Crystal  Symmetry  Case  Theory  Remark  Result
c-BN  -  phosphorus at an interstitial site, charge +3  HSE06  from a small supercell, whose images affect the defect strongly  on-site force constant of P (softest direction) 44.2 eV/Å²; on-site force constant of P (intermediate direction) 55.5 eV/Å²; on-site force constant of P (stiffest direction) 55.5 eV/Å²
AlSb  F-43m  P on Al's site, neutral  PBEsol  its small supercell probably lowers the symmetry; from a small supercell, whose images affect the defect strongly  on-site force constant of P (softest direction) 6.3 eV/Å²; on-site force constant of P (intermediate direction) 6.6 eV/Å²; on-site force constant of P (stiffest direction) 6.6 eV/Å²
cubic BAs  F-43m, #216  phosphorus at the boron position, charge +1, 1 unpaired electron  HSE06  rough, as its electronic state depends on the k-points  on-site force constant of P (softest direction) 14.9 eV/Å²; on-site force constant of P (intermediate direction) 14.9 eV/Å²; on-site force constant of P (stiffest direction) 16.4 eV/Å²
sapphire (Al2O3)  -  phosphorus at the oxygen position, charge -1  PBEsol  -  on-site force constant of P (softest direction) 12.2 eV/Å²; on-site force constant of P (intermediate direction) 31.7 eV/Å²; on-site force constant of P (stiffest direction) 44.0 eV/Å²
wurtzite BeO  -  phosphorus at the beryllium position, charge +3  HSE06  from a small supercell, whose images affect the defect strongly; the force constants are rough  on-site force constant of P (softest direction) 61.5 eV/Å²; on-site force constant of P (intermediate direction) 66.4 eV/Å²; on-site force constant of P (stiffest direction) 66.4 eV/Å²
wurtzite GaN  -  phosphorus at the gallium position, charge +2  HSE06  -  on-site force constant of P (softest direction) 37.5 eV/Å²; on-site force constant of P (intermediate direction) 38.6 eV/Å²; on-site force constant of P (stiffest direction) 38.6 eV/Å²
beta-Ga2O3  C2/m  P on O's site, threefold (two tetrahedral Ga neighbors) O site, charge -1, P relaxed off the site  HSE06  -  on-site force constant of P (softest direction) 11.7 eV/Å²; on-site force constant of P (intermediate direction) 20.8 eV/Å²; on-site force constant of P (stiffest direction) 27.7 eV/Å²
3C-SiC  F-43m  P on Si's site, charge +1  HSE06  -  on-site force constant of P (in any direction) 32.0 eV/Å²
MgO  Fm-3m  interstitial P, charge +3  PBEsol  -  on-site force constant of P (softest direction) 34.4 eV/Å²; on-site force constant of P (intermediate direction) 34.4 eV/Å²; on-site force constant of P (stiffest direction) 46.7 eV/Å²
beta-Si3N4  -  phosphorus at the nitrogen position, 6h N site, charge +1, 1 unpaired electron  r2SCAN  -  on-site force constant of P (softest direction) 2.2 eV/Å²; on-site force constant of P (intermediate direction) 29.9 eV/Å²; on-site force constant of P (stiffest direction) 34.9 eV/Å²
cubic InAs  F-43m, #216  phosphorus at the indium position, charge +2  HSE06  -  on-site force constant of P (in any direction) 10.8 eV/Å²
wurtzite ZnO  -  phosphorus at the oxygen position, neutral, 1 unpaired electron  r2SCAN  -  on-site force constant of P (softest direction) 10.9 eV/Å²; on-site force constant of P (intermediate direction) 12.8 eV/Å²; on-site force constant of P (stiffest direction) 13.3 eV/Å²